Calculated properties

AlAs/GaAs (cation first, ε = +0.5% in GaAs); GGA-PBEsol; barrier strain magnitude: 0.234 %
In4PAs3/AlIn3As4 (cation first, ε = +2.2% in AlIn3As4); GGA-PBEsol; barrier strain magnitude: 1.34 %
GaIn3PAs3 on Ga2AsSb at −1% strain, anion first; GGA-PBEsol; barrier strain magnitude: 1.69 %
GaInSb2/In2PAs (cation first, ε = +0.9% in In2PAs); GGA-PBEsol; barrier strain magnitude: 4.42 %